1. ligand loss from adsorbed Ru(cyclo[C(CHCH3)CHCHCHCHCH])(chd) to give Ru(chd)* and cyclo[C(CHCH3)CHCHCHCHCH]* on Ru(10-11), chd: 1,3-cyclohexadiene: optB88-vdW//rev-vdW-DF2 (remark: the same calculation in rev-vdW-DF2 missed its lab check; no saddle, and the path may rise further) maximum energy along the proposed reaction path, relative to the adsorbed reactant 0.39 eV